Calculated properties

ScNbNi4Al2 (P-6m2, #187) by r2SCAN => electronic DOS in a window of about ±0.2 eV centered on the Fermi energy 0.718 states/eV per atom, Voigt–Reuss–Hill shear modulus 65.47 GPa, Hill Young's modulus E_H 172.2 GPa, C11 262.8 GPa, C12 116.1 GPa, C13 99.89 GPa
MgPb4SSe4 (I4/m) by r2SCAN (remark: doubtful: the k-points may have missed a band edge, or a crossing of bands) => calculated minimum vertical band gap 1.335 eV